Simulation summary

Cd1 Cu2 Sn1 Te4 [I-42m, no. 121], Ag replacing Cu (Ag_{Cu}), 1-in-8 replacement | PBEsol+D3 (remark: doubtful: it includes the strain energy of another functional's geometry) | substitution energy: 0.1 eV
Au3 La3 Mg2 Sn1 [Amm2, no. 38] | vdW-DF-cx | density of states N(E) averaged over approximately EF ± 0.2 eV: 0.633 states/eV per atom